Calculated properties

DFT-PBEsol gives Al7CoCu6 in P2/m, no. 10 a cell volume per atom of 12.6 A^3/atom.